DFT results

When YRbTe4 (P4/nbm) is calculated with HSE06 hybrid DFT, the theoretical Eg is 0.7 eV.
When Cu5Li2Na3O6F2 (P2_1/m) is calculated with r2SCAN meta-GGA, the mean atomic volume is 11 Å³ per atom.